When TiNi2Al3 (P4/mmm) is calculated with r2SCAN, the formation energy is -0.61 eV per atom.

When Mg2Zn3S2Se3 (R3m) is calculated with PBEsol, the hole mass (harmonic mean over directions) is 0.394 m_e.